AuMoZr<sub>2</sub> in P4/mmm, tetragonal / PET-OMAD-S (machine-learned potential) / volume 18.7 Å³/atom